| formula | symmetry | system | functional | frequency below which heat is carried in 100 nm grains (50%) [cm-1] | frequency below which heat is carried in 100 nm grains (90%) [cm-1] |
|---|---|---|---|---|---|
| Mg1 Sb4 Te7 | #164 | temperature: 300 K | r²SCAN+rVV10 | 43 | 107 |
| Ge1 La1 S3 | #14 | temperature: 300 K | r2SCAN | 40 | 96 |
| MnTe | F-43m | at 300 K | r²SCAN+rVV10 | 39 | 84 |
| Mn3O4 | Pbcm | at 300 K | r²SCAN+U | 107 | 406 |
| BaGe2P2 | P42mc | at 300 K | r2SCAN | 42 | 118 |
| K3NaTh2O6 | C2/c | at 300 K | r2SCAN | 51 | 323 |
| F7 Sr1 Ta1 | #11 | temperature: 300 K | r2SCAN | 60 | 471 |
| Li1 Lu1 O8 W2 | #13 | temperature: 600 K | r2SCAN | 67 | 651 |
| NaCl-type barium monoselenide | - | temperature: 600 K | r²SCAN+rVV10 | 64 | 97 |
| F1 K5 La4 O16 Si4 | #82 | temperature: 300 K | r2SCAN | 53 | 193 |
| Pr1 Te2 Tl1 | #166 | temperature: 300 K | r²SCAN+rVV10 | 31 | 118 |
| Mg1 O8 S2 Sr1 | #148 | temperature: 600 K | r2SCAN | 78 | 324 |
| Ba2 Cr1 O6 W1 | #139 | temperature: 300 K | r²SCAN+U | 97 | 335 |
| Bi1 Ca1 O5 P1 | #2 | temperature: 300 K | r2SCAN | 50 | 238 |
| boron thiophosphate | #23 | temperature: 600 K | r²SCAN+rVV10 | 168 | 290 |
| Y3AuS6 | P-1 | at 300 K | r2SCAN | 60 | 139 |
| Ba1 Mg1 O8 Si2 Sr2 | #164 | temperature: 600 K | r2SCAN | 141 | 420 |
| monoclinic zinc metasilicate pyroxene | - | temperature: 300 K | r2SCAN | 117 | 494 |
| Al2 Bi1 S4 | #126 | temperature: 600 K | r2SCAN | 51 | 264 |
| Mg3 O8 Ta2 | #64 | temperature: 600 K | r2SCAN | 66 | 246 |
| thorium nitride fluoride | #166 | temperature: 300 K | r2SCAN | 88 | 229 |
| Al5 As3 Se3 | #25 | temperature: 300 K | r2SCAN | 83 | 144 |
| YMnGaO5 | Pbam | at 300 K | r²SCAN+U | 99 | 268 |
| Al1 Cu2 In1 S2 Se2 | #1 | temperature: 300 K | r2SCAN | 42 | 69 |